DFT results

r2SCAN+rVV10 shifted to the HSE06 gap predicts that triclinic Na2CeCuCl8 in #2 has an index of refraction at 589 nm along a principal axis tilted 40° from a of 1.85, a refractive index at 589 nm in a direction 38° from the b axis of 2.03 and a n(589 nm) at 26° from c of 2.11. r2SCAN gives tetragonal ScRh4ZnAl2 in #123 an interband imaginary permittivity ε″ at 0.5 eV of 29, an interband imaginary permittivity ε″ at 0.75 eV of 26, an interband imaginary permittivity ε″ at 1 eV of 28, an interband imaginary permittivity ε″ at 1.25 eV of 27, an interband imaginary permittivity ε″ at 1.5 eV of 23 and an interband imaginary permittivity ε″ at 2 eV of 18. r2SCAN gives orthorhombic Y5In2Ga in #55 an Y 4d projected DOS at the Fermi level (states/eV per Y atom) of 0.79, an In 5s projected DOS at the Fermi level (states/eV per In atom) of 0.013, an In 5p projected DOS at the Fermi level (states/eV per In atom) of 0.32, a Ga 4s projected DOS at the Fermi level (states/eV per Ga atom) of 0.016 and a Ga 4p projected DOS at the Fermi level (states/eV per Ga atom) of 0.38. r2SCAN+U predicts that rhombohedral CuFeO3 in #148 has an elastic constant C11 of 336 GPa, an elastic constant C12 of 160 GPa, an elastic constant C13 of 144 GPa, an elastic constant C33 of 312 GPa, an elastic constant C44 of 97.6 GPa and an elastic constant C14 of 5.4 GPa. r2SCAN gives orthorhombic Cs2RbPO4 in #44 a convex hull distance ΔE_hull of 37 meV per atom, an E_coh of 4.42 eV/atom and a theoretical density of 4.27 g/cc. r2SCAN predicts that tetragonal TiPt12Zn3 in #123 has a titanium electric field gradient (Vzz) of -0.29 ×10²¹ V/m², a η of the EFG at Ti of 0.00, a Ti NQCC (absolute value) of 1.74 MHz and a maximum titanium nuclear quadrupole resonance (NQR) frequency of 0.372 MHz. r2SCAN+rVV10 predicts that cubic CaLa6Se8 in #225 has a Ca 3d projected DOS at the Fermi level (states/eV per Ca atom) of 0.069, a La 5d projected DOS at the Fermi level (states/eV per La atom) of 0.53, a La 4f projected DOS at the Fermi level (states/eV per La atom) of 0.12 and a Se 4p projected DOS at the Fermi level (states/eV per Se atom) of 0.036. r2SCAN gives hexagonal Zr6CoSb2 in #189 a real dielectric function ε1(633 nm) of 3.7 and an imaginary part of the dielectric function at 633 nm of 20. HSE06 gives trigonal Gd2TeS2 in #164 a computed band gap Eg of 2.43 eV. r2SCAN predicts that Ag2Au6Zn3 in C2/m has an elastic constant C46 of -4.7 GPa. r2SCAN predicts that hexagonal PrMgPt in #189 has a Mg–Pt nearest-neighbor distance of 2.74 Å and a Pr–Pt nearest-neighbor distance of 3.08 Å. r2SCAN gives monoclinic Ti3Te3S in #11 a density of states at the Fermi level with spin-orbit coupling of 0.44 per eV per atom.